Calculated properties

With r2SCAN+rVV10, we obtain for the band of the antisymmetric C-H stretch of CH3 bonded to Si (6 modes per cell) at the reacting site before the step O-SiMe3* + Al2Me6 → O-Al2Me5* + SiMe4 (earlier: SiMe3(NMe2) binds at O-H and loses NMe2 as HNMe2) on α-cristobalite SiO2(101) with 4.9 single silanols per nm² (1.6 nm² cell) (remark: such values missed their lab check in r2SCAN+rVV10) a harmonic frequency ω of the band's lowest-frequency mode of 3089 cm-1, a position of the band's highest-lying mode in the harmonic approximation of 3098 cm-1, a harmonic frequency ω seen with the IR field perpendicular to the surface plane of 3097 cm-1 and a harmonic wavenumber for an electric field parallel to the surface of 3091 cm-1.

Calculations on the band of the bend of SiH bonded to three Si (4 modes per cell) at the reacting site after the step Si-H* + Hf(NEt2)4 → Si-Hf(NEt2)3* + HNEt2 on H-passivated Si(100)-2×1 surface made up of H–Si–Si–H dimers (slab model with a cell area of 1.2 nm²) with r2SCAN+rVV10 (remark: the product may have lower forms) yield a harmonic frequency ω of the band's lowest-frequency mode of 619 cm-1 and a position of the band's highest-lying mode in the harmonic approximation of 665 cm-1.

Calculations on the band of the antisymmetric Al-C stretch of CH3 bonded to Al (mixed with the rock of CH3 bonded to Al; the higher in wavenumber of 2 such; 2 modes per cell) at the reacting site after the step O-SiMe3* + Al2Me6 → O-Al2Me5* + SiMe4 (earlier: SiMe3(NMe2) binds at O-H and loses NMe2 as HNMe2) on hydroxylated α-Al₂O₃(0001) (15.3 bridging OH/nm²) (slab model with a cell area of 1.4 nm²) with r2SCAN+rVV10 (remark: such values missed their lab check in r2SCAN+rVV10; the product may have lower forms) yield a harmonic frequency ω of the band's lowest-frequency mode of 632 cm-1 and a position of the band's highest-lying mode in the harmonic approximation of 650 cm-1.

With r2SCAN+rVV10, we obtain for the band of the umbrella of CH3 bonded to Ga (2 modes per cell) at the reacting site after the step GaMe3 → GaMe2* + Me* on pristine Ru(0001) slab (slab model with a cell area of 1.0 nm²) (remark: such values missed their lab check in r2SCAN+rVV10; the product may have lower forms) a harmonic frequency ω of the band's lowest-frequency mode of 1162 cm-1 and a position of the band's highest-lying mode in the harmonic approximation of 1172 cm-1.

With r2SCAN+rVV10, we obtain for the band of the rock of CH3 bonded to Si (the highest in wavenumber of 3 such; 3 modes per cell) at the reacting site after the step O-H* + SiMe3(NMe2) → O-SiMe3* + HNMe2 on amorphous HfO₂ with 6.7 OH/nm² (slab model with a cell area of 1.2 nm²) (remark: such values missed their lab check in r2SCAN+rVV10; one small patch, and a learned potential made the glass; the product may have lower forms) a harmonic frequency ω of the band's lowest-frequency mode of 840 cm-1 and a position of the band's highest-lying mode in the harmonic approximation of 851 cm-1.

With r2SCAN+rVV10, we obtain for the band of the antisymmetric C-H stretch of CH3 bonded to C (mixed with the antisymmetric C-H stretch of CH2 bonded to C and Zn; 3 modes per cell) at the reacting site after the step O-H* + ZnEt2 → O-ZnEt* + C2H6 on amorphous InGaZnO₄ with 6.9 OH/nm² (slab model with a cell area of 1.2 nm²) (remark: such values missed their lab check in r2SCAN+rVV10; one small patch, and a learned potential made the glass; noisy force constants; the product may have lower forms) a harmonic frequency ω of the band's lowest-frequency mode of 3053 cm-1, a position of the band's highest-lying mode in the harmonic approximation of 3076 cm-1, a harmonic frequency ω seen with the IR field perpendicular to the surface plane of 3053 cm-1 and a harmonic wavenumber for an electric field parallel to the surface of 3074 cm-1.